First-principles data

Task: estimate the r2SCAN on r2SCAN+rVV10 geometries result for a C atom (bonded to H, 2 C and Ru; one of 3 alike) of intact adsorbed (2,4-dimethylpentadienyl)(ethylcyclopentadienyl)ruthenium on bare RuAl(110) (coverage 1.00 per nm²) (remark: partly dissociated, with a bond stretched by over 18%).
Answer: atoms-in-molecules (AIM) charge on C in the ground state -0.07 e and number of electrons gained by the adsorbate on core-hole formation from Bader analysis, which overestimates the charge transfer 0.83

Task: estimate the r2SCAN on r2SCAN+rVV10 geometries result for a C atom (bonded to 3 H and C; one of 4 alike) of intact adsorbed Si(OEt)4 on bare GaAs(110) surface (at a coverage of 0.74/nm²).
Answer: atoms-in-molecules (AIM) charge on C in the ground state 0.01 e, Bader charge on core-ionised C, counting the hole's positive charge -1.13 e, number of electrons gained by the adsorbate on core-hole formation from Bader analysis, which overestimates the charge transfer 0.12 and range (max − min) of C 1s shifts over like atoms in the initial-state approximation 0.46 eV